Calculated properties

WC predicts that Y2N (P63mc, no. 186) has a near-Fermi-level density of states (DOS, window half-width ≈ 0.4 eV) of 0.860 states/eV per atom.
HSE06 gives BiU2SbTe2 (P-4m2, no. 115) (1:1 superlattice) a near-Fermi-level density of states (DOS, window half-width ≈ 0.4 eV) of 0.467 states/eV per atom, a spin polarization around the Fermi energy of 67.38 % and a maximum local spin moment of 2.678 Bohr magnetons.
r2SCAN gives InAgSeS (Pc, no. 7) (2:2 superlattice) a near-Fermi-level density of states (DOS, window half-width ≈ 0.4 eV) of 0.150 states/eV per atom.
LDA gives Ga2Ni2IrRuLi2 (P-4m2, no. 115) (2:2 superlattice) a near-Fermi-level density of states (DOS, window half-width ≈ 0.4 eV) of 0.653 states/eV per atom.